Mo2 Ta3 (I4/mmm, No. 139); HSEsol; density of states within about 0.2 eV of the Fermi level: 0.746 states/eV per atom